{"formula": "iodine adatom on free-standing monolayer hexagonal BN", "xc": "HSE06 hybrid DFT", "highest stable charge [e]": 0.00, "lowest stable charge [e]": -1}
{"formula": "monoclinic ordered In0.125Al0.875N", "sg": "Cm", "case": "interstitial oxygen, alloy with ordered site occupancies", "xc": "HSE06 hybrid DFT", "remark": "a lower state may be missing; this method missed its lab check", "highest stable charge [e]": 1, "lowest stable charge [e]": -2}
{"formula": "2H-MoTe2", "case": "hafnium-for-molybdenum substitution", "xc": "r2SCAN+rVV10 with HSE06 band edges", "highest stable charge [e]": 0.00, "lowest stable charge [e]": -2}
{"formula": "hexagonal La2O3", "case": "interstitial gold", "xc": "DD-RSH-CAM", "remark": "a further charge may be stable; a lower state may be missing; this method missed its lab check", "highest stable charge [e]": 3, "lowest stable charge [e]": -1}
{"formula": "zinc-blende GaSb", "case": "hafnium-for-gallium substitution", "xc": "DD-RSH-CAM", "remark": "this method missed its lab check", "highest stable charge [e]": 1, "lowest stable charge [e]": -1}
{"formula": "orthorhombic Sb2Se3", "sg": "Pnma", "case": "erbium-for-antimony substitution, 4c site, 6-fold coordinated by selenium, average site–Se distance 2.95 Å", "xc": "DD-RSH-CAM", "remark": "a charge may not be stable", "highest stable charge [e]": 2, "lowest stable charge [e]": -2}
{"formula": "CaF2", "sg": "Fm-3m", "case": "Ti on Ca's site", "xc": "r2SCAN with HSE06 band edges", "remark": "this method missed its lab check", "highest stable charge [e]": 2}
{"formula": "monoclinic ordered Ga0.125Al0.875N", "sg": "Cm", "case": "iron-for-gallium substitution, alloy with ordered site occupancies", "xc": "DD-RSH-CAM", "remark": "this method missed its lab check", "highest stable charge [e]": 1, "lowest stable charge [e]": -1}
{"formula": "monoclinic YAl3N4", "sg": "Cm", "case": "copper-for-yttrium substitution, alloy with ordered site occupancies", "xc": "DD-RSH-CAM", "remark": "a further charge may be stable; this method missed its lab check", "highest stable charge [e]": 4, "lowest stable charge [e]": -1}
{"formula": "zinc-blende CdS", "sg": "F-43m", "case": "C on S's site", "xc": "HSE06 hybrid DFT", "remark": "a further charge may be stable", "highest stable charge [e]": 0.00}
{"formula": "4H-SiC", "sg": "P63mc", "case": "interstitial N", "xc": "DD-RSH-CAM", "remark": "a lower state may be missing; a charge may not be stable; this method missed its lab check", "highest stable charge [e]": 2}
{"formula": "β-Si3N4", "sg": "P63/m", "case": "interstitial Ag", "xc": "HSE06 hybrid DFT", "remark": "a lower state may be missing; a further charge may be stable; this method missed its lab check", "highest stable charge [e]": 1, "lowest stable charge [e]": -3}
{"formula": "cubic perovskite SrTiO3", "case": "tantalum-for-titanium substitution", "xc": "HSE06 hybrid DFT", "remark": "a further charge may be stable; this method missed its lab check", "highest stable charge [e]": 1, "lowest stable charge [e]": 0.00}
{"formula": "zinc-blende Ge0.5Si0.5", "case": "barium-for-silicon substitution", "xc": "DD-RSH-CAM", "remark": "a further charge may be stable", "highest stable charge [e]": 0.00}
{"formula": "zinc-blende GaAs", "case": "carbon-for-gallium substitution", "xc": "r2SCAN with HSE06 band edges", "remark": "this method missed its lab check", "highest stable charge [e]": 1, "lowest stable charge [e]": -1}
{"formula": "FeSi-type RuSi", "case": "interstitial carbon", "xc": "r2SCAN with HSE06 band edges", "remark": "a lower state may be missing; a further charge may be stable; this method missed its lab check", "highest stable charge [e]": 2, "lowest stable charge [e]": 0.00}
{"formula": "cubic C", "sg": "Fd-3m", "case": "interstitial silicon", "xc": "r2SCAN with HSE06 band edges", "remark": "a lower state may be missing", "highest stable charge [e]": 1}
{"formula": "tungstenite (WS2)", "sg": "P6_3/mmc", "case": "strontium-for-tungsten substitution", "xc": "DD-RSH-CAM", "remark": "a further charge may be stable", "highest stable charge [e]": 0.00}
{"formula": "baddeleyite (ZrO2)", "case": "tungsten-for-zirconium substitution", "xc": "r2SCAN with HSE06 band edges", "highest stable charge [e]": 2}
{"formula": "wurtzite GaN", "sg": "P63mc", "case": "Ce on Ga's site", "xc": "HSE06 hybrid DFT", "remark": "not checked against measurements", "highest stable charge [e]": 1, "lowest stable charge [e]": 0.00}
{"formula": "rutile TiO2", "sg": "P4_2/mnm", "case": "calcium-for-titanium substitution", "xc": "HSE06 hybrid DFT", "remark": "a further charge may be stable", "highest stable charge [e]": 0.00, "lowest stable charge [e]": -2}
{"formula": "sphalerite ZnSe", "case": "silicon-for-zinc substitution", "xc": "DD-RSH-CAM", "remark": "a further charge may be stable", "highest stable charge [e]": 2, "lowest stable charge [e]": 0.00}
{"formula": "1T-HfS2", "sg": "P-3m1", "case": "indium-for-hafnium substitution", "xc": "r2SCAN+rVV10 with HSE06 band edges", "remark": "a further charge may be stable; this method missed its lab check", "highest stable charge [e]": 0.00, "lowest stable charge [e]": -1}
{"formula": "rutile SnO2", "sg": "P4_2/mnm", "case": "ruthenium-for-tin substitution", "xc": "DD-RSH-CAM", "highest stable charge [e]": 2, "lowest stable charge [e]": -1}